First-principles data

RbO4I (space group I41/a), (001) surface, 12.9 Å film by DFT-r2SCAN -> VBM depth below vacuum 8.04 eV
ZrPd2In (space group P4/mmm), (110) surface, 7.2 Å film by DFT (LDA) -> electron work function 4.18 eV
Co11Pd3 (space group P3m1) by DFT-PBEsol -> ΔH_f 0.07 eV/atom
Sn5SrTe6 (space group C2/m, No. 12) by r²SCAN+rVV10 (remark: doubtful: it includes the strain energy of another functional's geometry) -> ΔH_f -0.54 eV/atom
Si2GeN4 (space group P21/m), neutral Si vacancy (site 2 of 2), 28-atom cell by DFT-r2SCAN (remark: doubtful) -> maximum atom-resolved spin moment 0.667 μB
InBi (space group P4/nmm), P substituting for In, 1 in 16 by PET-OMat-S (machine-learned potential) -> ΔE_sub 0.80 eV
(100) CaBaSi surface (space group Pnma, No. 62), 16.9 Å thick film by DFT-r2SCAN -> VBM depth below vacuum 3.68 eV
MnHf3Sc3TeSe (space group P-6, No. 174) by DFT-PBEsol -> magnetic moment 0.07 μ_B/atom
CrMo3 (space group P4/mmm, No. 123), W replacing Mo (14-fold site), 1 out of 24 by DFT-r2SCAN -> ΔE_sub -0.03 eV
SnNb5 (space group C2/m, No. 12), Al replacing Sn, 1 out of 4 by DFT-HSE06 -> average DOS within approximately ±0.4 eV of the Fermi level 0.653 states/eV per atom
Al2Ga2In3Sb7 (space group Cm, No. 8), neutral vacancy on the In sublattice (site 2 of 3), calculated in a cell of 42 atoms by DFT-HSE06 (remark: doubtful) -> net spin magnetization integrated over the cell 0.000 μB, maximum atom-resolved spin moment 0.203 μB
AgAu3Hg4Se3S (space group P1) by DFT-r2SCAN (remark: doubtful: it relaxed to a cell whose proportions differ from the given one's by over 8%) -> ΔH_f -0.15 eV/atom
In2AuPd5 (space group I4/mmm, No. 139), neutral vacancy on the Pd sublattice (next to 2 Au, 4 In and 6 Pd), calculated in a cell of 32 atoms by MGGAC -> average DOS within approximately ±0.4 eV of the Fermi level 0.391 states/eV per atom
Zr4S7Se (space group Cm) by DFT (LDA) (remark: doubtful) -> electron band mass 0.58 m0
(110) CdPb2SeTe2 surface (space group C2/m, No. 12), 8.3 Å thick film by DFT (LDA) (remark: doubtful: it includes the strain energy of another functional's geometry) -> specific surface energy 0.30 J/m^2
SrCuGe (space group P63/mmc), (11-20) surface, 8.3 Å film by DFT-r2SCAN -> average DOS within approximately ±0.2 eV of the Fermi level 0.876 states/eV per atom
NiHf2Si3 (space group Fmmm, No. 69), Sn replacing Si (site 1 of 2), 1 out of 18 by r²SCAN+SOC -> average DOS within approximately ±0.4 eV of the Fermi level 0.250 states/eV per atom
Zn3Mo2O9 (space group P21/m), W substituting for Zn (site 2 of 3), 1 in 6 by optPBE-vdW -> net spin magnetization integrated over the cell 1.998 μB, maximum atom-resolved spin moment 1.359 μB
In2Ga3AsSb4 (space group Cm), neutral Ga-on-In antisite (next to 3 As and 1 Sb), 30-atom cell by HSEsol -> calculated energy gap between occupied and unoccupied states 0.068 eV
RhZr6Sb2 (space group P31m, No. 157), neutral interstitial Rh, 27-atom supercell, referenced to the pure elements by TM (remark: doubtful: it includes the strain energy of another functional's geometry) -> ΔE_f 1.47 eV
hexagonal LaBr3 (space group P63/m), neutral Br vacancy, 24-atom cell by DFT-HSE06 -> calculated widest gap in the density of states around E_F 3.570 eV, calculated energy gap between occupied and unoccupied states 0.969 eV, net spin magnetization integrated over the cell 1 μB, maximum atom-resolved spin moment 0.179 μB; vs measured: undoped LaBr3 (P63/m): band gap 5.3 eV
In3Zn4La2Mg (space group C222, No. 21), Hg replacing In (4-fold site), 1 out of 9 by r²SCAN+SOC -> average DOS within approximately ±0.4 eV of the Fermi level 0.395 states/eV per atom
BiSn5Se6 (space group C2/m, No. 12), Pb replacing Sn (site 3 of 3), 1 out of 20 by r²SCAN+rVV10 (remark: doubtful: the cells may differ in a second way, such as a distortion that only some of them made, so their differences needn't come from the stated change) -> average DOS within approximately ±0.4 eV of the Fermi level 0.326 states/eV per atom
IrSc2O6 (space group P42/mnm, No. 136), neutral F interstitial, calculated in a cell of 36 atoms by DFT-r2SCAN -> largest atomic shift in the host crystal 0.411 Å
Au2CaSr2 (space group P4/mbm, No. 127) by DFT-PBEsol -> C33 51.48 GPa, C44 22.49 GPa, polycrystalline Poisson's ratio ν (Hill average) 0.315, longitudinal sound velocity v_l (polycrystalline) 3.001 km s⁻¹, polycrystalline transverse sound velocity 1.559 km s⁻¹, Debye temperature Θ_D from the average sound velocity 168.3 K
(010) MnLiF4 surface (space group P21/c, No. 14), 4.6 Å thick film by LDA+U (remark: doubtful: it includes the strain energy of another functional's geometry) -> specific surface energy 0.62 J/m^2
MgPd7Sb2As2 (space group C2/m), Pb substituting for As, 1 in 8 by DFT-PBEsol (remark: doubtful) -> ΔE_sub 0.88 eV
Mo3Ti (space group Immm, No. 71) by r²SCAN+SOC -> cell volume per atom 15.6 Å³/atom
Ga4Zn3PtBa2 (space group P-4m2, No. 115), neutral interstitial Ba, 30-atom supercell, referenced to the pure elements by r²SCAN+SOC (remark: doubtful: it includes the strain energy of another functional's geometry) -> ΔE_f 3.18 eV
HfNbTi2C4 (space group Cm), (010) surface, 4.7 Å film by rev-vdW-DF2 -> electron work function 4.14 eV
YScIn2N4 (space group P4mm), (110) surface, 9.4 Å film by DFT-HSE06 -> mean nearest-neighbour (NN) spacing 2.244 Å, geometric slab thickness excluding atomic radii 7.197 Å, minimum distance between any two atoms 2.152 Å
W3Si5C8 (space group Pm, No. 6), Sn replacing C (site 6 of 8), 1 out of 16 by TM (remark: doubtful: it includes the strain energy of another functional's geometry) -> ΔE_sub 3.08 eV